r2SCAN gives BeCdGe2As4 (space group I-42m, tetragonal) (cell parameters taken from BeZnGe2As4) a ⟨d_NN⟩ of 2.298 Å and an average Cd-site bond length (4 nearest neighbors) of 2.539 Å.
PET-MAD-S 1.6 (machine-learned potential) predicts that PbCdSn2Se4 (space group P-1) has a bulk modulus of 52 GPa.
vdW-DF2 gives Sc5Ir4Ga (space group P4/mmm, tetragonal) (remark: doubtful) a N(E) within ~0.2 eV of E_F of 0.391 states/eV per atom.
HSE06 gives Pb2Sn4BeCdTe8 (space group Fmmm, orthorhombic) a computed E_gap of 0.0 eV.
rSCAN predicts that ordered Cs2SrCl2I0.5Br1.5 (space group Amm2, orthorhombic) has an onset energy of strong light absorption (abs. coeff. 10/μm) of 5.791 eV and an index of refraction at 193 nm of 2.140.
r²SCAN+rVV10 gives Sn3Bi (space group I-42d, tetragonal) a computed E_gap of 0.0 eV.
TM gives beta-O (space group R-3m) (+2% biaxial strain in the (0001) plane) a max. atomic spin moment m_s of 0.801 μB.
r²SCAN+SOC predicts that K2CdSiTe4 (space group Fmm2, orthorhombic) (remark: doubtful: it includes the strain energy of another functional's geometry) has a configurational energy relative to the ordered I-42m structure containing 100% unlike pairs of 32.36 meV/atom.
HSE06 predicts that chalcopyrite AgGaSe2 has a computed E_g^dir of 1.419 eV and a hole eff. mass (directional harmonic avg.) of 0.309 m₀. As measured, it has a band gap of 1.83 eV (direct).
B3LYP predicts that willemite-type Zn2GeO4 (-3% uniaxial strain parallel to [0001]) has a computed E_gap of 4.2 eV. As measured, unstrained Zn2GeO4 (R-3) has a band gap of 4.68 eV.
MGGAC gives VRh (space group Cmmm, orthorhombic) ((001) in-plane biaxial strain of -3%, no out-of-plane cell relaxation) a N(E) within ~0.2 eV of E_F of 0.489 states/eV per atom and a mean Fermi speed of 3.577 10⁵ m/s.
PBEsol+DMFT gives Ta2W3Mo2 (space group R-3m, rhombohedral) (+1% (0001) biaxial strain) a largest long-lived d-shell local moment in the paramagnetic state of 0.063 μB, a maximum short-time (τ = 0) d-shell moment of 1.714 μB and a mass enhancement m*/m of 1.023.